B2 Bi1 Hf3 [P6$_3$/mmc, hexagonal], neutral native Hf interstitial (Hf$_{i}$), 36 atoms per supercell, pure elements as reference; DFT (PBEsol); E$_{form}$ 5.3 eV
BaCaCdSb2 [Cmc21]; DFT-LDA; theoretical largest eigenvalue gap in the neighborhood of the Fermi level 0.277 eV; theoretical highest occupied to lowest unoccupied eigenvalue gap 0.277 eV
VPd6Cu5 [Cmmm]; DFT (PBEsol); formation energy per atom -0.2 eV per atom
InGaNAs [Cm], (010) surface, 9.2 Å film; PET-OMAD-S (machine-learned potential); surface energy γ 0.3 J/m^2
Cd1 Pb2 S3(0 0 1) surface [Cmcm, orthorhombic], 5.8-Å-thick slab; HSE12; theoretical band gap 2.4 eV
La2 O6 Sr1 Zr1 [R3, rhombohedral], Ta substituting for Zr (Ta$_{Zr}$), 1 out of 4; HSE06 hybrid DFT; lattice constant a 6.011 angstrom; unit-cell parameter c 15.19 angstrom; average distance from the dopant site to its 6 nearest neighbors 2.066 angstrom; relative change in volume per atom -0.821 %
Ge1 Rh2 Zn1 [Fm$\bar{3}$m, cubic]; optB86b-vdW; DOS within ~0.2 eV of E$_F$ 0.481 states/eV per atom; average Fermi velocity 4.079 10⁵ m/s
Au1 Sb1 Sn1 [P3m1, trigonal], neutral antisite Sn on the Sb sublattice (Sn$_{Sb}$), 27 atoms per supercell, pure elements as reference; TM (remark: doubtful: it includes the strain energy of another functional's geometry); E$_{form}$ -0.2 eV